DFT results

HSE06@PBE run on InGa2Al3N6 [Cm] finished: theoretical smallest direct gap = 3.180 eV
DFT-LDA run on NaAlGe [F-43m] finished: B_0 = 52 GPa
DFT (PBEsol) run on O8 Si3 Sn1 [#71], (010) in-plane biaxial strain of +3% finished: cell volume per atom = 9.4 Å3/atom
PBE+U run on Ag1 F6 Fe1 K2 [#225], uniaxial strain ε = +1% along [111] (remark: not the ground state) finished: largest atomic spin magnetic moment = 4.341 μ_B